First-principles data

reaction CH2CH* + O* → CH2C* + OH* on the Ru(10-11) surface; rev-vdW-DF2; C–H distance in the transition state, breaking bond: 1.29 angstrom; hydrogen-oxygen distance in the activated complex (bond being formed): 1.44 angstrom; rigid-slab imaginary frequency at the first-order saddle point, given as a positive number: 1059 cm-1; total net Bader charge of the adsorbed species in the TS geometry: -1.13 e; zero-point energy correction to the forward activation energy: -0.16 eV